crystal & space group & case & theory & remark & defect formation energy [eV] \\
\hline
Ni3Au2CuSn6 & P-31m, #162 & neutral interstitial Au, 36-atom supercell, elemental reference states & vdW-DF-C09 & doubtful: it includes the strain energy of another functional's geometry & 0.00 \\
ordered Cd0.4Zn0.6S0.4Se0.6 & Imm2, #44 & neutral interstitial Zn, 30-atom supercell, elemental reference states & HSE06 hybrid DFT & doubtful: it includes the strain energy of another functional's geometry & 2.80 \\
CsNa2Bi & Pmmn, #59 & neutral vacant Na site, 32-atom supercell, elemental reference states & PET-OMat-S (machine-learned potential) & - & 0.75 \\
TaMo3S7Te & P3m1, #156 & neutral interstitial Ta, 36-atom supercell, elemental reference states & rMS-RPBEl & doubtful: it includes the strain energy of another functional's geometry & 1.96 \\
Sc6O & P-31m, #162 & neutral vacant O site, in the scandium-rich limit, using a cell of 28 atoms & GGA-PBEsol & - & -0.01 \\
CuIn4MnSe8 & R3m & neutral In vacancy (4-fold site), 28-atom cell, from the pure elements & r2SCAN meta-GGA & - & 2.94 \\
NiAgCu4Al2 & R3m, #160 & neutral Al-on-Ni antisite, 32-atom supercell, elemental reference states & GGA-PBEsol & - & 0.35 \\
Ti2MoAu & P4/mmm & neutral Ti-on-Mo antisite, 32-atom cell, from the pure elements & HSE06 hybrid DFT & doubtful: it includes the strain energy of another functional's geometry & 0.65 \\
ordered In1.5Ga1.5N2As & Cm, #8 & neutral vacant In site (next to 1 As and 3 N), 36-atom supercell, elemental reference states & GGA-PBEsol & - & -0.05 \\
La5Ge2Te & Fmmm, #69 & neutral Ge-on-Te antisite, 32-atom supercell, elemental reference states & GGA-PBEsol & - & 1.35 \\
La8RhGe5 & I-4, #82 & neutral N interstitial, 28-atom supercell, elemental reference states & BLYP & doubtful: it includes the strain energy of another functional's geometry & -1.75 \\
SrRh2Sn2 & P4/nmm & neutral Rh-on-Sn antisite (4-fold site), 30-atom cell, from the pure elements & AM05 & doubtful: it includes the strain energy of another functional's geometry & 1.65 \\
Ti3Co5B2 & P4/mbm & neutral C interstitial, 40-atom cell, from the pure elements & HSE06 hybrid DFT & doubtful: it includes the strain energy of another functional's geometry & 0.71 \\
Ti5Ge2Si & Fmmm & neutral Si-on-Ge antisite, 32-atom cell, from the pure elements & r2SCAN meta-GGA & - & -0.26 \\
Ta2O5 (tantalum pentoxide) & Cmcm, #63 & neutral vacant Ta site, in the oxygen-rich limit, using a cell of 42 atoms & GGA-PBEsol & doubtful: the cell isn't fully relaxed & 4.77 \\
WIrRh2 & Amm2, #38 & neutral vacant Rh site (site 3 of 3), 32-atom supercell, elemental reference states & HSE06 hybrid DFT & doubtful: it includes the strain energy of another functional's geometry & 2.49 \\
ordered In0.5Ga0.25Al0.25Sb & Pm, #6 & neutral vacant Sb site (site 7 of 8), 32-atom supercell, elemental reference states & GGA-PBEsol & - & 1.99 \\
ordered Ta0.625Nb0.375C & P4/mmm, #123 & neutral vacant C site (site 4 of 4), 32-atom supercell, elemental reference states & GGA-PBEsol & doubtful & 0.62 \\
YPd4Zn8 & C2/m & neutral Y-on-Pd antisite, 26-atom cell, from the pure elements & SevenNet-0 (machine-learned potential) & - & 1.68 \\
Ca2Pd3Au & R-3m, #166 & neutral Ca-on-Au antisite, 24-atom supercell, elemental reference states & DFT-LDA & doubtful: it includes the strain energy of another functional's geometry & 0.75 \\
LiInPb2O6 & R3, #146 & neutral In-on-Pb antisite (site 2 of 2), 30-atom supercell, elemental reference states & AM05 & doubtful: it includes the strain energy of another functional's geometry & -0.19 \\
Ti5NbCN5 & P3m1, #156 & neutral N-on-C antisite, 48-atom supercell, elemental reference states & GGA-PBEsol & - & -1.92 \\
ordered In0.375Ga0.375Al0.25Sb & Cm, #8 & neutral vacant Ga site (site 1 of 3), 48-atom supercell, elemental reference states & r²SCAN+D4+SOC & doubtful: it includes the strain energy of another functional's geometry & 2.27 \\
Zr2Ru12Si7 & P-6, #174 & neutral vacant Si site (3-fold site), 42-atom supercell, elemental reference states & r2SCAN meta-GGA & - & 2.36 \\